ionizing collision of an electron with a free CuH molecule yielding Cu + H⁺ + 2e
functional: B2GP-PLYP-D3(BJ)//ωB97X-D3(BJ)
remark: not checked against measurements
0 K thermochemical limit for the reaction: 16.17 eV